Computed values

At the r²SCAN level, a (101)-oriented surface of O3RhSr2 [Immm] (Sr-terminated, with O beneath) shows a half the trace of the surface stress tensor (tensile positive) of 0.4 N/m.
According to r²SCAN, a (111)-oriented surface of H5Na3Ni [Cmcm] (Na-terminated, with Na beneath) has a half the trace of the surface stress tensor (tensile positive) of 0.2 N/m.
According to r²SCAN, the (010) surface of W2C [Pbcn] (ending in W2C over W2C) has a half the trace of the surface stress tensor (tensile positive) of -0.1 N/m.
At the r2SCAN+rVV10 level, a (10-14)-oriented surface of Sb2SnTe4 [R-3m] (Te-terminated, with Sb beneath) shows a half the trace of the surface stress tensor (tensile positive) of 0.3 N/m.
According to r²SCAN, a (001)-oriented surface of TiNiSi-type GeMnNi (Mn-terminated, with Ge beneath) has a half the trace of the surface stress tensor (tensile positive) of 1.7 N/m.
According to r²SCAN, a (10-11)-oriented surface of Ni2Rh3Sr [P6/mmm] (terminated by a half layer of Rh, with Ni beneath) has a half the trace of the surface stress tensor (tensile positive) of 0.9 N/m.
At the r²SCAN level, the (001) surface of ScSn3 [Cmcm] (ending in ScSn3 over ScSn3) shows a half the trace of the surface stress tensor (tensile positive) of 1.2 N/m.
According to r²SCAN, a (10-11)-oriented surface of Co3Ga4 [R-3m] (Ga-terminated, with Co, Ga, Co, Ga and Co beneath) has a half the trace of the surface stress tensor (tensile positive) of 0.4 N/m.
At the r2SCAN+rVV10 level, a (100)-oriented surface of F4Te [P212121] (F-terminated, with F (out of TeF), F, Te (out of TeF), F and F beneath) shows a half the trace of the surface stress tensor (tensile positive) of 0.1 N/m.
According to r²SCAN, a (100)-oriented surface of La3Pd4Zn4 [Immm] (La3Pd4Zn4-terminated, with La3Pd4Zn4 beneath) has a half the trace of the surface stress tensor (tensile positive) of 0.8 N/m.
According to r²SCAN, the (010) surface of Na2Mg2FeH8 [Pbam] (ending in H over NaH) has a half the trace of the surface stress tensor (tensile positive) of 0.5 N/m.
At the r²SCAN level, the (100) surface of Ru2CrSn [Fm-3m] (ending in half a plane of Ru over CrSn) shows a half the trace of the surface stress tensor (tensile positive) of 2.2 N/m.
At the r²SCAN level, the (010) surface of Zr3SiC [Cmcm] (ending in half a plane of Si over 2 Zr) shows a half the trace of the surface stress tensor (tensile positive) of 0.4 N/m.
According to r²SCAN, a (100)-oriented surface of AuMg2 [Pnma] (Mg-terminated, with Mg beneath) has a half the trace of the surface stress tensor (tensile positive) of 0.9 N/m.
According to r²SCAN, a (10-1)-oriented surface of C5Hf6N [C2/m] (C5Hf6N-terminated, with C5Hf6N beneath) has a half the trace of the surface stress tensor (tensile positive) of 3.2 N/m.
At the r2SCAN+rVV10 level, a (010)-oriented surface of C2H6N4O4PRb [Fdd2] (terminated by H (out of NH), with NH (out of NH2), CO, O, H (out of NH2), NH, RbP, N (out of NH) and NH2 beneath) shows a half the trace of the surface stress tensor (tensile positive) of -0.1 N/m.
According to r²SCAN, a (100)-oriented surface of B2 PtSc (terminated by a half layer of Pt, with Sc beneath) has a half the trace of the surface stress tensor (tensile positive) of 1.4 N/m.
According to r²SCAN, a (0001)-oriented surface of C2Cr6N [P-31m] (terminated by a half layer of N, with 2 Cr beneath) has a half the trace of the surface stress tensor (tensile positive) of -1.5 N/m.
According to r²SCAN, a (001)-oriented surface of IrPtSc2 [P4/mmm] (terminated by a half layer of Pt, with Sc beneath) has a half the trace of the surface stress tensor (tensile positive) of 2.1 N/m.
At the r2SCAN+rVV10 level, a (101)-oriented surface of BaS4Sn2 [Pnma] (terminated by a half layer of Sn, with 2 S beneath) shows a half the trace of the surface stress tensor (tensile positive) of 0.2 N/m.
At the r2SCAN+rVV10 level, a (001)-oriented surface of AgBaCuSb2 [P4/nmm] (terminated by a half layer of Ag, with Sb beneath) shows a half the trace of the surface stress tensor (tensile positive) of 0.1 N/m.
According to r2SCAN+rVV10, a (100)-oriented surface of Ca2GaGeP [P21/m] (CaP-terminated, with Ca beneath) has a half the trace of the surface stress tensor (tensile positive) of 1.0 N/m.
According to r²SCAN, a (001)-oriented surface of AuMgSr [Pnma] (Sr-terminated, with Au beneath) has a half the trace of the surface stress tensor (tensile positive) of 0.5 N/m.
At the r²SCAN level, a (101)-oriented surface of CeZn3 [Pnma] (Zn-terminated, with Ce beneath) shows a half the trace of the surface stress tensor (tensile positive) of 0.6 N/m.